First-principles data

β-gallium(III) oxide (space group C2/m), gallium-site molybdenum, charge +2, spin 1/2, on the Ga site with 6 O at a mean 2.00 Å, about Cs symmetry, nucleus: Ga with 4 O at 1.81 to 1.94 Å, 3.38 Å from the atom with the most spin
functional: DD-PBE0 on HSE06 geometries
quadrupole coupling eQVzz/h of ⁶⁹Ga: 33.5 MHz
net spin on the atom (in its Voronoi cell): 0.000 electrons

alpha-gallium(III) nitride, gallium-site niobium, charge 0, spin 1, about C3v symmetry, nucleus: Ga with 4 N at 1.93 to 1.95 Å, 3.24 Å from the atom with the most spin, mean of 6 alike
functional: DFT-HSE06
quadrupole coupling eQVzz/h of ⁶⁹Ga: -4.21 MHz
field-gradient asymmetry η: 0.67
net spin on the atom (in its Voronoi cell): 0.012 electrons
net s spin on the atom (in its PAW sphere): 0.005 electrons
net p spin on the atom (in its PAW sphere): 0.006 electrons
net d spin on the atom (in its PAW sphere): 0.001 electrons

IGZO (space group P2/m), zinc on the gallium site neighboring indium-site tungsten, Ga and Zn ordered in rows, charge +1, spin 1/2, on the In site with 6 O at a mean 2.19 Å, about C1 symmetry, nucleus: Ga with 5 O at 1.86 to 2.12 Å, 3.64 Å from the atom with the most spin
functional: DD-PBE0 on HSE06 geometries
quadrupole coupling eQVzz/h of ⁶⁹Ga: 18.7 MHz
net spin on the atom (in its Voronoi cell): 0.003 electrons